DFT results

ErTaIr6 (space group P4/mmm), (221) surface | DFT-r2SCAN | electron work function: 4.37 eV
monolayer ZrS3 on Mo(110) | r2SCAN+rVV10 with HSE06 band edges (remark: the sheet didn't stay whole; this method failed a lab check: a barrier's change between two contacts, against spectra) | electron barrier height: -0.0150 eV | hole barrier height: 2.04 eV
LaScO3(001) (orthorhombic perovskite structure)–In(101) interface | r2SCAN+rVV10 with HSE06 band edges | electron barrier height: 2.29 eV
Fm-3m CaF2(110) on F-43m GaAs(110) | r2SCAN+rVV10 | interfacial work of separation: 0.753 J m⁻² | minimum atom–atom distance between film and substrate: 2.03 Å | interface dipole (ID): -2.03 eV